PW6B95-D3(BJ)//ωB97X-D3(BJ) predicts that the gas-phase ligand exchange Cu(dmap)2 + SiH2Cl2 → Cu(dmap)Cl + SiH2ClOCH(CH2N(CH3)2)(CH3) (dmap: 1-dimethylamino-2-propoxide) (remark: not checked against measurements; the saddle lies below the separated products) has an activation enthalpy at 298 K (from separated reactants, doublet path) of -54.6 kJ/mol. HSE06 ΔSCF on r2SCAN+rVV10 geometries predicts that a surface Al atom (bonded to 3 O, and to Cl of the adsorbate; 0.4 Å above the adsorbate-free surface's top heavy atom; one of 3 alike) beside the adsorbed product of the step MoCl5 → MoCl4* + Cl* on bare (0001) surface of α-Al2O3 (coverage = 0.73/nm2) (remark: its lab check passed, but had no case like this; its calibration, in a metal, may not carry over; the product may have lower forms) has a core-level Al 2p3/2 binding energy (from the vacuum level of the adsorbate-free surface, calibrated to one measured line) of 78.96 eV. DD-RSH-CAM predicts that Ta_Zn in zinc telluride ZnTe has an emission width at 300 K (hole capture at charge 0) of 0.28 eV. a mean-field microkinetic model on rev-vdW-DF2 (worse than guessing on published processes) gives thermal ALD of Al3Ti on Al-terminated Al3Ti(110) from TiCpCl3, then Al(CH3)3 (doses: 10 Pa for 2 s then 100 Pa for 10 s, with 5 s purges) (remark: this model missed its lab check; the model has no sink for the precursor's carbon, so any that stays limits growth; saturation is unsure, as dense layers rebuild the surface; no growth of Al3Ti, with solid TiC favoured; that may be false, as this functional puts deposition too far uphill) a net Al growth per cycle (100 °C) of 0.00 atoms/nm², a net Ti growth per cycle (100 °C) of 0.00 atoms/nm², a net Al growth per cycle (200 °C) of 0.00 atoms/nm² and a net Ti growth per cycle (200 °C) of 0.00 atoms/nm². DFT-r2SCAN predicts that F on O's site next to a vacancy of Zr in HfZrO4 (Pc) (polar orthorhombic phase, Hf and Zr in alternate (001) planes, charge -3, on the O site with 2 Zr at 2.04 to 2.16 Å and 1 Hf at 2.13 Å, atom: O with 2 Hf at 2.06 to 2.08 Å and 1 Zr at 2.12 Å, 2.3 Å from the defect) has a Bader charge of O (ground state) of -1.26 e and a change in the Bader charge of O (from the perfect crystal) of 0.08 e. r2SCAN + T-matrix and Boltzmann transport gives Fe_In in rhombohedral zinc indium gallium oxide ZnInGaO4 (R3m, No. 160) (ordered structure, neutral defect, 5 unpaired electrons, directionally averaged) (remark: this method missed its lab check; leaves out scattering by the defect's spin or reorientation; the real, disordered material conducts heat much less well) a lattice thermal conductivity at 300 K (1e17 defects/cm³) of 24.8 W/(m K), a lattice thermal conductivity at 300 K (1e18 defects/cm³) of 24.7 W/(m K), a lattice thermal conductivity at 300 K (1e19 defects/cm³) of 24.6 W/(m K), a lattice thermal conductivity at 300 K (1e20 defects/cm³) of 23.5 W/(m K) and a lattice thermal conductivity at 300 K (1e21 defects/cm³) of 18.2 W/(m K). rev-vdW-DF2 gives one Ti atom filling a single Al vacancy 4.2 Å beneath the Al/Ni-terminated (110) facet of NiAl a height of Ti above the clean surface's top atoms of -4.13 Å, a displacement of Ti from the lattice site of 0.04 Å, a distance from Ti to the nearest Ni of 2.48 Å, a distance from Ti to the nearest Al of 2.89 Å, a Bader charge of Ti of 1.24 e and a largest displacement of a host atom of 0.05 Å. r2SCAN-D4//ωB97X-D3(BJ) gives the vapor-phase conversion of Co(CH2CHCH2)(CO)2 into CoH(CH2CHCH2)(OH)(CO)2 via H2O oxidative addition (remark: the same calculation in ωB97M-V missed its lab check on activation energies) an activation enthalpy at 298 K (from separated reactants, singlet path) of 123.8 kJ/mol.